DFT results

r2SCAN+DMFT at 600 K with no U on the anions and a fixed double counting gives Mn2NTe (Cmcm) (double counting: fixed, bands: r2scan, kelvin: 600, wavelength: 5000) an energy gap of the paramagnetic phase in the DMFT optical-response calculation of 0.0 eV, a DMFT reflectance at 5000 nm of 70 %, a DMFT-calculated linear absorption coefficient for 5000 nm light of 15.1 per μm, a ratio of DMFT to DFT optical spectral weight up to 0.5 eV of 66 %, a solar absorptance αs of a planar surface (DMFT) of 54 % and a daylight transmittance of a 10 nm film of the metal from dynamical mean-field theory of 37 %.
HSE06 hybrid DFT gives Cs2Mg8Te9 (Pm-3m) a calculated Eg (direct) of 1.77 eV.
HSE06 hybrid DFT predicts that ZnBe2N2 (Cmc21) has a calculated Eg (direct) of 3.74 eV.
HSE06 hybrid DFT predicts that MgCdGeO4 (Pnma) (carriers: electrons) has a HSE06 electron effective mass along the lightest direction of 0.33 mₑ, a largest principal electron effective mass (HSE06) of 0.34 mₑ, a conduction-band DOS effective mass from HSE06 of 0.33 mₑ, an assured conduction-band density of states effective mass at the HSE06 level of 0.33 mₑ, an n-type Fermi surface complexity factor Nv*K* from HSE06 of 1 and an assured electron complexity factor (HSE06) of 1.
r2SCAN meta-GGA predicts that NaGeTe2 (P2/m) has a cell volume per atom of 33 A^3/atom.
r2SCAN+rVV10 gives the (11-2) surface of TlV3O9 (Cc) (remark: may be polar) a surface energy σ of 0.7 J/m^2.
r2SCAN+rVV10 predicts that KMoF7 (R3) has a net magnetization of 0.0 μB per atom.
HSE06+D3 predicts that TlBiTe2 (R3m) has an E_f of -0.3 eV/atom.